DFT results

[HSE06, of the electrons alone, at long wavelengths] Cd₄BeS₅ (I-4): linear birefringence = 0.006, optical refractive index = 2.280
[r2SCAN, of the electrons alone, at long wavelengths] Tl₃TaO₄ (P6₃): linear birefringence = 0.047, optical refractive index = 1.938
[r2SCAN, of the electrons alone, at long wavelengths] Ruddlesden-Popper Ba2ZrO4 (I4/mmm): linear birefringence = 0.032, optical refractive index = 2.038
[HSE06, on the structure from r2SCAN+U, of the electrons alone, at long wavelengths] Gd₂Mo₃O₁₂ (C2/c): linear birefringence = 0.053, optical refractive index = 1.972; vs lab value: Gd2Mo3O12 (phase not stated): refractive index = 1.8141 (single crystal, at 1064 nm, least principal value)
[B3LYP, of the electrons alone, at long wavelengths] CaBeSn2P4 (I-4): linear birefringence = 0.087, optical refractive index = 2.989
[r2SCAN, of the electrons alone, at long wavelengths] ScAl3N4 (Cm): linear birefringence = 0.051, optical refractive index = 2.193
[HSE06, of the electrons alone, at long wavelengths] AlNbO₄ (P2/c): linear birefringence = 0.161, optical refractive index = 2.085
[r2SCAN, of the electrons alone, at long wavelengths] TiGeO4 (I41md): linear birefringence = 0.137, optical refractive index = 2.361
[HSE06, on the structure from r2SCAN+U, of the electrons alone, at long wavelengths] fresnoite-type K₂V₃O₈: linear birefringence = 0.215, optical refractive index = 1.774
[HSE06, of the electrons alone, at long wavelengths] orthorhombic Sc₂Mo₃O₁₂: linear birefringence = 0.023, optical refractive index = 1.718
[B3LYP, of the electrons alone, at long wavelengths] Zn₂SiS₄ (I-4): linear birefringence = 0.028, optical refractive index = 2.233
[HSE06, on the structure from r2SCAN+U, of the electrons alone, at long wavelengths] Mg₃VO₄ (Pm-3m): linear birefringence = 0.000, optical refractive index = 1.873